First-principles data

triclinic Nb10Ga3Sn3 (P1, #1), neutral niobium vacancy (site 5 of 6), 32-atom cell, from the pure elements
functional: HSE06
remark: doubtful: it includes the strain energy of another functional's geometry
energy of formation: 2.1 eV

CrFe2Rh (I4/mmm), (100) surface, 3.6 Å film
functional: BLYP+SOC
magnetization M: 1.4 Bohr magnetons per atom

monoclinic Ba3IrO6 (010) (C2/m, #12), 6.0 Å film
functional: PBEsol
remark: not the ground state
CBM depth below vacuum: 3.1 eV

tetragonal SrNiSi3 (I4mm, #107), aluminum substitutional on silicon (5-fold site), 1 in 27
functional: r2SCAN
density of electronic states g(E) within roughly 0.4 eV on either side of the Fermi level: 0.312 states/eV per atom

monoclinic TiV13Co2 (Cm, #8), far pair
functional: r2SCAN
closest separation of the Ti atom pair: 4.849 Å

rhombohedral Ti2V2CN3 (R-3m, #166)
functional: HSE06
remark: doubtful: it includes the strain energy of another functional's geometry
formation enthalpy: -1.2 eV/atom

orthorhombic MgCo2P2 (Fmmm, #69)
functional: MACE-MPA-0 (machine-learned potential)
K0: 136 GPa

monoclinic ruthenium diselenide (C2/m, #12), nanosheet, 3 layers
functional: LDA
valence band maximum below the vacuum level: 5.1 eV

NbVRu2 (P4/mmm), (110) surface, 6.2 Å film
functional: HISS
density of electronic states g(E) within roughly 0.2 eV on either side of the Fermi level: 0.520 states/eV per atom

monoclinic Cs2GeBr3Cl2I (Cm, #8)
functional: AM05
remark: doubtful: it includes the strain energy of another functional's geometry
formation enthalpy: -1.4 eV/atom

K2NiF4-type Ba2ZrO4
functional: RS-DDH
calculated largest spacing between adjacent energy levels near the Fermi level: 5.288 eV
calculated energy separation between the highest filled and lowest empty states: 5.288 eV

monoclinic Fe2AgS3 (010) (P21/c, #14), 9.2 Å film
functional: HISS
remark: doubtful: this k-mesh is coarse for a metal
workfunction: 6.2 eV

tetragonal vanadium digermanide (I4/mmm, #139), neutral oxygen interstitial defect, 27-atom cell, V-rich
functional: r2SCAN
energy of formation: 2.0 eV

Li2O (Pnma), (010) surface, 7.7 Å film
functional: r2SCAN+rVV10
remark: doubtful: it includes the strain energy of another functional's geometry
E_surf: 1.1 J/m^2

tetragonal ZrIrGa5 (P4/mmm, #123), lithium substitutional on gallium (12-fold site), 1 in 20
functional: PBEsol
density of electronic states g(E) within roughly 0.4 eV on either side of the Fermi level: 0.359 states/eV per atom

GeSi3 (I-42d), (110) surface, 7.8 Å film, hydrogen-capped
functional: PBEsol
valence band maximum below the vacuum level: 4.6 eV

tetragonal YRh4Ge2 (001) (P42/mnm, #136), 7.7 Å film
functional: HISS
workfunction: 4.4 eV

monoclinic Pt3Au2Cu4 (C2/m, #12), neutral copper-on-platinum antisite defect (next to 3 Au, 6 Cu and 3 Pt), 36-atom cell, from the pure elements
functional: r2SCAN+SOC
remark: doubtful: it includes the strain energy of another functional's geometry
energy of formation: -0.1 eV

monoclinic SrNi2In2 (C2/m, #12)
functional: WC
density of electronic states g(E) within roughly 0.2 eV on either side of the Fermi level: 0.678 states/eV per atom

triclinic AuGaBrI3 (P1, #1), nanosheet, 2 layers
functional: TASK
remark: doubtful
CBM depth below vacuum: 4.1 eV

orthorhombic Al5As2P2Sb (Imm2, #44)
functional: PBEsol
remark: doubtful
average ε∞: 9.715
n∞ (orientational average): 3.117

tetragonal Ir2AuSi2 (101) (I4/mmm, #139), 3.5 Å film
functional: BEEF-vdW
remark: doubtful: it includes the strain energy of another functional's geometry
E_surf: 1.7 J/m^2

SrInP, (100) thin film, about 7 Å thick (on the ordered crystal's own axes)
functional: BEEF-vdW
workfunction: 3.9 eV

tetragonal MnRu2As (P4/mmm, #123), neutral manganese-on-ruthenium antisite defect, 32-atom cell, from the pure elements
functional: r2SCAN
remark: doubtful
energy of formation: 0.2 eV

monoclinic MgAg8In2 (100) (C2/m, #12), 21.5 Å film
functional: OFR2
workfunction: 4.1 eV

InAl3P3As (Cm), neutral In vacancy, 48-atom cell
functional: revTPSS
remark: doubtful: the moment doesn't fit the electron count, so bands are partly filled on this k-mesh
total spin magnetic moment of the cell: 2 Bohr magnetons
largest atomic spin magnetic moment: 0.294 Bohr magnetons

ZrNb3Al2C2 (P3m1), (11-20) surface, 4.7 Å film
functional: PET-OMAD-S (machine-learned potential)
E_surf: 2.5 J/m^2

tetragonal Mg2Zn3S4Se (I-4m2, #119)
functional: HSE06
formation enthalpy: -1.2 eV/atom

VTiTaO6 (P42nm)
functional: PBEsol+U
largest atomic spin magnetic moment: 1.840 Bohr magnetons

orthorhombic Ba2Au2Sn (100) (Immm, #71), 9.5 Å film
functional: r2SCAN+SOC
remark: doubtful
density of electronic states g(E) within roughly 0.2 eV on either side of the Fermi level: 0.486 states/eV per atom

orthorhombic Rb2NiS2 (010) (Immm, #71), 10.7 Å film
functional: BLYP+U
remark: doubtful: it includes the strain energy of another functional's geometry
E_surf: 0.6 J/m^2

triclinic LaCoN3 (100) (P-1, #2), 4.0 Å film
functional: HSE06
CBM depth below vacuum: 2.2 eV